Cs2RbScBi2 in Ibam, #72
functional: r²SCAN+rVV10
electron effective mass: 0.39 m_e

C8H12BiCu2I5N4 in P-1, #2
functional: r²SCAN+SOC
valence spin splitting: 0.00 meV
valence spin splitting coefficient α: 0.00 eV Å
conduction spin splitting: 0.00 meV
conduction spin splitting coefficient α: 0.00 eV Å

ZnAl2TeSe3 in P1, #1
functional: r²SCAN+rVV10 shifted to the HSE06 gap
onset of direct absorption at 1 per μm: 3.09 eV
calculated onset above band gap: 0.27 eV
onset of direct absorption at 10 per μm: 3.75 eV
direct absorption at 589 nm: 0.00 per μm
efficiency of an ideal solar cell 0.5 μm thick by direct absorption: 4.3 %

Rb(NH3)2Br in C2/c
functional: r²SCAN+rVV10
mean Bader basin volume (Rb): 28.1 Å³
mean Bader basin volume (N): 19.6 Å³
mean Bader basin volume (H): 4.1 Å³
mean Bader basin volume (Br): 40.0 Å³

LaCu3Se3 in R-3, #148
functional: DFT-r2SCAN
band centre from the valence band top (filled shells, Se 4p): -3.70 eV

Pb3MnBr8 in C222, #21
functional: r²SCAN+U+rVV10
magnetic moment: 0.42 μB/atom

Rb11O5Br in C2/m
functional: r²SCAN+rVV10 shifted to the HSE06 gap
refractive index at long wavelengths: 1.84
electronic permittivity: 3.40
refractive index at 589 nm: 2.16
birefringence at long wavelengths: 0.254
birefringence at 589 nm: 0.625
onset of direct absorption at 1 per μm: 1.90 eV

Nb2IrGa3 in P63/mmc
functional: DFT-r2SCAN
elastic constant (C11): 294 GPa
elastic constant (C12): 131 GPa
elastic constant (C13): 140 GPa
elastic constant (C33): 338 GPa
elastic constant (C44): 103 GPa

Au2SiTe3 in Cc, #9
functional: r²SCAN+rVV10
elastic constant (C46): -3.3 GPa

LaRh5Ge2 in Immm, #71
functional: DFT-r2SCAN
colour CIELAB (L*): 80
colour CIELAB (a*): 1
colour CIELAB (b*): 1
colour CIELAB (C*): 1

La2ScAs2 in P4/mbm, #127
functional: r²SCAN+rVV10
shear modulus: 36.5 GPa
Young's modulus: 93.8 GPa
Poisson ratio: 0.29
density: 6.09 g/cm³
hydrostatic bulk modulus: 73.1 GPa
universal anisotropy index: 0.70

Ca3Bi4 in Cmcm, #63
functional: r²SCAN+rVV10
states at the Fermi level per eV per atom of its element (Ca 3d): 0.21
states at the Fermi level per eV per atom of its element (Bi 6s): 0.021
states at the Fermi level per eV per atom of its element (Bi 6p): 0.45